Computed values

Crystal  Symmetry  Theory  Remark  Result
orthorhombic perovskite sodium antimonate  -  an optimally tuned hybrid (PBE-based, with a spin-orbit correction)  -  theoretical excess of the least direct gap over the band gap, by the optimally tuned hybrid 0.00 eV
Tm2TiO5  Pnma  an optimally tuned hybrid (PBE-based)  4f levels left out  theoretical excess of the least direct gap over the band gap, by the optimally tuned hybrid 0.09 eV; tuned share of exact exchange at short range 28.0 %; spread of the Wannier function that it's tuned on 1.19 Å²
ordered In₀.₅Ga₀.₅Se  #156  an optimally tuned hybrid (PBE-based, with a spin-orbit correction)  -  theoretical excess of the least direct gap over the band gap, by the optimally tuned hybrid 0.52 eV
Ba₃ZnO₄  #167  an optimally tuned hybrid (PBE-based, with a spin-orbit correction)  -  theoretical excess of the least direct gap over the band gap, by the optimally tuned hybrid 0.06 eV
ordered Hg₀.₂Zn₀.₈Te  #160  an optimally tuned hybrid (PBE-based, with a spin-orbit correction)  -  theoretical excess of the least direct gap over the band gap, by the optimally tuned hybrid 0.00 eV
Sn₂(BF₄)F₃  #62  an optimally tuned hybrid (PBE-based, with a spin-orbit correction)  -  theoretical excess of the least direct gap over the band gap, by the optimally tuned hybrid 0.01 eV
chalcopyrite lithium indium telluride  -  an optimally tuned hybrid (PBE-based, with a spin-orbit correction)  -  theoretical excess of the least direct gap over the band gap, by the optimally tuned hybrid 0.00 eV
Cs₃InO₃  #14  an optimally tuned hybrid (PBE-based, with a spin-orbit correction)  -  theoretical excess of the least direct gap over the band gap, by the optimally tuned hybrid 0.01 eV
MgBeTe2  I-42d  an optimally tuned hybrid (PBE-based, with a spin-orbit correction)  -  theoretical excess of the least direct gap over the band gap, by the optimally tuned hybrid 0.00 eV
KSnAs  #186  an optimally tuned hybrid (PBE-based, with a spin-orbit correction)  -  theoretical excess of the least direct gap over the band gap, by the optimally tuned hybrid 0.03 eV
β-gallium nitride  -  an optimally tuned hybrid (PBE-based, with a spin-orbit correction)  -  theoretical excess of the least direct gap over the band gap, by the optimally tuned hybrid 0.00 eV
Sc3RhO6  R-3  an optimally tuned hybrid (PBE-based, with a spin-orbit correction)  -  theoretical excess of the least direct gap over the band gap, by the optimally tuned hybrid 0.00 eV